formula; system; functional; remark; C_Q(⁷¹Ga) [MHz]; EFG asymmetry parameter η
melt-quenched amorphous InGaZnO₄ (quench rate 3 K/ps); "Ga atom (bonded to 5 O; 3.88 Å from the defect) at an O vacancy (charge +2; the missing O was bonded to 1 In, 1 Ga and 2 Zn; nearest metals Zn at 2.2 Å, In at 2.5 Å, Ga at 2.7 Å, Zn at 3.0 Å and In at 3.5 Å)"; r²SCAN; "such values missed their lab check; a learned potential made the glass; includes a lasting rearrangement of the glass"; 17.3; 0.29